DFT-LDA predicts that monoclinic Cd₂HgSeTe₂(010) surface [Cm, #8] (4.5-Å-thick slab) has a calculated bandgap energy of 1.78 eV.